First-principles data

r²SCAN gives IrPtGe4 in I41/amd an enthalpy of formation of -0.3 eV atom⁻¹.

r²SCAN gives Mn3Sc3Se8 in R-3m an enthalpy of formation of -1.4 eV atom⁻¹.

r²SCAN predicts that CaBe2Ge2-type GdIr2Si2 has an enthalpy of formation of -1.1 eV atom⁻¹.

r²SCAN gives Ta5WAs2 in Immm an enthalpy of formation of -0.3 eV atom⁻¹.

r2SCAN+rVV10 predicts that KAg2YCl6 in R3 has an enthalpy of formation of -1.8 eV atom⁻¹.

r²SCAN gives La2V2N5 in C2/m an enthalpy of formation of -1.4 eV atom⁻¹.

r²SCAN predicts that ScRuSi in Pnma has an enthalpy of formation of -0.9 eV atom⁻¹.

r²SCAN gives Sr5Pt2Sn in I4/mcm an enthalpy of formation of -0.8 eV atom⁻¹.

r2SCAN+rVV10 gives CsBiCuBr6 in P1 an enthalpy of formation of -0.9 eV atom⁻¹.

r²SCAN predicts that KLiNpF6 in P-31c has an enthalpy of formation of -3.6 eV atom⁻¹.

r2SCAN+rVV10 predicts that TaMo3Se2S6 in Pmm2 has an enthalpy of formation of -1.0 eV atom⁻¹.

r²SCAN gives Ti4In3Al in P4/mmm an enthalpy of formation of -0.3 eV atom⁻¹.

r2SCAN+rVV10 predicts that C11H15ClN2O2 in P21/m has an enthalpy of formation of -0.2 eV atom⁻¹.

r²SCAN predicts that MgZrIn2 in I4/mmm has an enthalpy of formation of -0.3 eV atom⁻¹.

r2SCAN+rVV10 predicts that K3Pu3GeS8 in R-3m has an enthalpy of formation of -1.6 eV atom⁻¹.

r²SCAN predicts that Y3Pt2Sn3 in P-62m has an enthalpy of formation of -1.0 eV atom⁻¹.

r²SCAN predicts that FeZn2Al in I-4m2 has an enthalpy of formation of -0.1 eV atom⁻¹.

r2SCAN+rVV10 gives CeYTh2Se4 in P2/m an enthalpy of formation of -1.9 eV atom⁻¹.

r²SCAN gives Cs2YCu3F12 in C2/m an enthalpy of formation of -2.7 eV atom⁻¹.

r²SCAN gives Tl3RuBr2F6 in C2/m an enthalpy of formation of -1.7 eV atom⁻¹.

r²SCAN predicts that Pt2RhAl in Cmmm has an enthalpy of formation of -0.6 eV atom⁻¹.

r²SCAN gives Pd2HfSn in P4/mmm an enthalpy of formation of -0.6 eV atom⁻¹.

r²SCAN gives Sc2AgAl9 in P4/mmm an enthalpy of formation of -0.3 eV atom⁻¹.

r2SCAN+rVV10 gives BaPbTeSe in P4/mmm an enthalpy of formation of -1.4 eV atom⁻¹.